Simulation summary

α-cristobalite SiO<sub>2</sub>(101) with single silanols (one OH per surface Si) at 4.9 per nm², reaction Sn-O-H* + HfCl4 → Sn-O-HfCl3* + HCl (next cycle's ligand exchange; following O-H* + SnCl4 → O-SnCl3* + HCl and then O-SnCl3* + H2O → O-SnCl2(OH)* + HCl and then O-SnCl2(OH)* + H2O → O-SnCl(OH)2* + HCl and then O-SnCl(OH)2* + H2O → O-Sn(OH)3* + HCl; the grafted Sn is bonded to one O and one OH of the surface), 1.63 nm² cell by rev-vdW-DF2//r2SCAN+rVV10 (remark: not checked against measurements) -> adsorption energy of the reactant before it reacts (negative values mean binding) -1.55 eV, reaction energy ΔE, separated reactants → separated products -0.21 eV, energy change from the separated reactants to the separated products, at the energetically preferred site found -0.47 eV, energy of the adsorbed products relative to the separated reactants, before desorption -0.56 eV, energy cost of desorbing the gaseous product from the surface 0.35 eV